Computed values

r2SCAN+rVV10 shifted to the HSE06 gap run on C₁₇H₁₇NO₄Zn (space group C2) finished: n at 589 nm along the indicatrix axis 16° from the crystallographic c axis = 1.60, refractive index for 589 nm light polarised parallel to the b-axis = 1.71, refractive index at 589 nm in a direction 16° from the a axis = 1.80
r2SCAN run on Mg2Rh5Si3 (space group Cmc21) finished: 4d-projected electron count per Rh site in the occupied bands = 8.5, mean energy of the filled rhodium 4d states measured from the Fermi level = -3.05 eV, 3p-projected electron count per Si site in the occupied bands = 2.9, mean energy of the filled silicon 3p states measured from the Fermi level = -4.47 eV
r2SCAN run on intermetallic NiZn₅ (space group P6̄2m) finished: abs. cross section per particle volume (small sphere in water, 400–700 nm) = 11 μm²/μm³, abs. cross section per particle volume (small sphere in water, 700–1350 nm) = 4.9 μm²/μm³
r2SCAN+rVV10 run on lead protactinium selenide Pb₃Pa₂Se₈ (space group C2/m) finished: hole mass 5° off the bc-plane normal = 0.42 m_e, hole effective mass along b = 1.7 m_e, m* of holes at 5° from the c-axis = 3.6 m_e
r2SCAN run on intermetallic MgTi₂Pt₉ (space group P4/mmm) finished: calculated energy gap including spin-orbit interaction = 0.00 eV
r2SCAN with spin–orbit coupling run on intermetallic MgCrRu₂ (space group P4/mmm) finished: magneto-crystalline anisotropy energy density K_MCA = 1.16 MJ/m³, magnetocrystalline anisotropy energy = 0.40 meV per magnetic atom
r2SCAN shifted to the HSE06 gap run on HoAsO₄ (space group I4₁/amd) finished: real part of the refractive index at 589 nm with the electric field perpendicular to c = 1.78, refractive index along the c axis at 589 nm = 1.88
r2SCAN run on MgPt2In3 (space group Pmc21) finished: density of states at the Fermi level with spin-orbit coupling = 0.25 per eV per atom
r2SCAN run on intermetallic Sc₂MgPd₄In (space group P4/mmm) finished: elastic stiffness C11 = 189 GPa, elastic stiffness C12 = 70.2 GPa, elastic stiffness C13 = 106 GPa, elastic stiffness C33 = 155 GPa, elastic stiffness C44 = 55.0 GPa, elastic stiffness C66 = 20.0 GPa
r2SCAN run on HfTi2Ni2Pd2As4 (space group Pm) finished: unscreened plasma frequency = 0.87 eV, square root of the mean-square Fermi velocity = 2.08 ×10⁵ m/s, figure of merit ρ0λ = 142 ×10⁻¹⁶ Ω m², lowest plasma frequency ωp = 0.61 eV, ħω_p (max) = 1.12 eV, product of bulk resistivity and mean free path (ρ0λ) along the optimal axis = 84.1 ×10⁻¹⁶ Ω m²
r2SCAN+rVV10 run on potassium actinium uranium selenide K₂AcUSe₄ (space group P2/m) finished: 3p-projected electron count per K site in the occupied bands = 6.0, mean energy of the filled potassium 3p states measured from the valence band edge = -15.03 eV, 6d-projected electron count per Ac site in the occupied bands = 1.8, 5f-projected electron count per Ac site in the occupied bands = 0.4, mean energy of the filled actinium 5f states measured from the valence band edge = -3.10 eV, 6d-projected electron count per U site in the occupied bands = 1.9
r2SCAN run on intermetallic Sc₅Ag₄Ga (space group P4/mmm) finished: 3d-projected electron count per Sc site in the occupied bands = 1.9, mean energy of the filled scandium 3d states measured from the Fermi level = -1.80 eV, 4d-projected electron count per Ag site in the occupied bands = 9.7, mean energy of the filled silver 4d states measured from the Fermi level = -5.37 eV, 4s-projected electron count per Ga site in the occupied bands = 1.3, mean energy of the filled gallium 4s states measured from the Fermi level = -6.56 eV
r2SCAN run on calcium palladium phosphide CaPdP (space group P6̄m2) finished: ρλ product along the least favorable axis = 530 ×10⁻¹⁶ Ω m²
r2SCAN run on intermetallic La₂AuGa₇ (space group P4mm) (remark: metallic, and in good metals electrons carry most of the heat) finished: B/G ratio = 2.33, compressional wave velocity = 4.02 km/s, sound velocity vT (shear mode) = 2.10 km/s, average sound velocity = 2.35 km/s, TD = 256 K, lower limit of lattice thermal conductivity = 0.61 W m⁻¹ K⁻¹
r2SCAN run on intermetallic YPtCuAl₂ (space group I4mm) finished: unscreened plasma frequency = 5.64 eV, square root of the mean-square Fermi velocity = 6.46 ×10⁵ m/s, figure of merit ρ0λ = 10.8 ×10⁻¹⁶ Ω m², lowest plasma frequency ωp = 4.61 eV, ħω_p (max) = 6.09 eV, product of bulk resistivity and mean free path (ρ0λ) along the optimal axis = 9.15 ×10⁻¹⁶ Ω m²
r2SCAN+U+rVV10 run on potassium silver manganese chloride K₂AgMnCl₆ (space group C2/m) finished: average volume per atom = 25 Å³/atom